1. TiPd5Si [P4/mmm]: DFT-r2SCAN shear modulus 76.7 GPa, Young modulus 203 GPa, Poisson's ratio ν 0.32, theoretical density 9.66 g/cm^3, bulk modulus (K) 190 GPa, A^U 0.25
2. CdZnS2 [Cm]: DFT-r2SCAN shear modulus 24.5 GPa, Young modulus 65.7 GPa, Poisson's ratio ν 0.34, theoretical density 4.51 g/cm^3, bulk modulus (K) 68.5 GPa, A^U 1.0
3. Y2CO [C2/c]: DFT-r2SCAN shear modulus 105 GPa, Young modulus 251 GPa, Poisson's ratio ν 0.20, theoretical density 5.59 g/cm^3, bulk modulus (K) 139 GPa, A^U 0.02
4. VW2Mo [F-43m]: DFT-r2SCAN shear modulus 121 GPa, Young modulus 317 GPa, Poisson's ratio ν 0.31, theoretical density 14.1 g/cm^3, bulk modulus (K) 279 GPa, A^U 0.21
5. YbMo2Al4 [I4/mmm]: DFT-r2SCAN shear modulus 88.1 GPa, Young modulus 217 GPa, Poisson's ratio ν 0.23, theoretical density 6.57 g/cm^3, bulk modulus (K) 133 GPa, A^U 0.12
6. Bi2SbSe3 [P-3m1]: r2SCAN+rVV10 shear modulus 20.3 GPa, Young modulus 51.0 GPa, Poisson's ratio ν 0.25, theoretical density 7.27 g/cm^3, bulk modulus (K) 30.7 GPa, A^U 2.1
7. SrGaNbO5 [C2/c]: DFT-r2SCAN shear modulus 49.1 GPa, Young modulus 129 GPa, Poisson's ratio ν 0.31, theoretical density 5.02 g/cm^3, bulk modulus (K) 108 GPa, A^U 3.9
8. C10H22Br2N2 [C2/c]: r2SCAN+rVV10 shear modulus 4.7 GPa, Young modulus 12.6 GPa, Poisson's ratio ν 0.34, theoretical density 1.67 g/cm^3, bulk modulus (K) 12.2 GPa, A^U 1.8
9. Rb2UO2Cl4·2H2O [P-1]: DFT-r2SCAN shear modulus 5.3 GPa, Young modulus 14.4 GPa, Poisson's ratio ν 0.34, theoretical density 3.44 g/cm^3, bulk modulus (K) 14.8 GPa, A^U 2.3
10. MnNi7 [Fm-3m]: DFT-r2SCAN shear modulus 102 GPa, Young modulus 263 GPa, Poisson's ratio ν 0.29, theoretical density 8.92 g/cm^3, bulk modulus (K) 204 GPa, A^U 0.94
11. BaH4I2O10·2H2O [C2/c]: DFT-r2SCAN shear modulus 17.8 GPa, Young modulus 46.9 GPa, Poisson's ratio ν 0.32, theoretical density 4.09 g/cm^3, bulk modulus (K) 42.9 GPa, A^U 2.3
12. TaBr2F2 [Immm]: r2SCAN+rVV10 shear modulus 12.7 GPa, Young modulus 31.6 GPa, Poisson's ratio ν 0.25, theoretical density 5.94 g/cm^3, bulk modulus (K) 17.1 GPa, A^U 2.7
13. Ru2RhAl3 [Cmmm]: DFT-r2SCAN shear modulus 122 GPa, Young modulus 309 GPa, Poisson's ratio ν 0.27, theoretical density 8.08 g/cm^3, bulk modulus (K) 219 GPa, A^U 0.03
14. YZr5O12 [P1]: DFT-r2SCAN shear modulus 83.1 GPa, Young modulus 218 GPa, Poisson's ratio ν 0.32, theoretical density 5.77 g/cm^3, bulk modulus (K) 193 GPa, A^U 0.65
15. Sc2Pt4AlSi3 [P-4m2]: DFT-r2SCAN shear modulus 47.8 GPa, Young modulus 131 GPa, Poisson's ratio ν 0.37, theoretical density 9.96 g/cm^3, bulk modulus (K) 170 GPa, A^U 0.32
16. CaYMgZn [P4mm]: DFT-r2SCAN shear modulus 19.7 GPa, Young modulus 50.6 GPa, Poisson's ratio ν 0.29, theoretical density 3.45 g/cm^3, bulk modulus (K) 38.7 GPa, A^U 4.6